| Crystal | Space group | Method | Remark | Enthalpy of mixing ΔH_mix from the P2/m end members SnGeSe4 and SnGeS4 [meV/atom] |
|---|---|---|---|---|
| SnGeSe2S2 | P2/m | LDA | doubtful: it includes the strain energy of another functional's geometry | 1.066 |